DFT results

According to SevenNet-0 (machine-learned potential), a neutral N vacancy (3-fold site) in LaZn3N3 in P63/mmc (42-atom cell, from the pure elements) has a formation energy of 1.6 eV.

According to DFT-LDA, MoCs2OCl5(100) surface in I4mm, #107 (film thickness 7.2 Å) has an ionization potential of 5.2 eV.

According to r2SCAN meta-GGA, Au at the Co position (Au_Co) in CoFe7 in Pmmm, #47 (substitution level 1/4) has a density of states within about 0.4 eV of the Fermi level of 0.551 states/eV per atom, a spin polarisation near the Fermi level of -44.72 %, a net spin moment of the cell of 78.68 μB and a largest spin moment on one atom of 2.807 μB.

According to DFT-LDA, ScLa2(10-10) surface in R32, #155 (film thickness 5.3 Å) has a work function of 3.2 eV.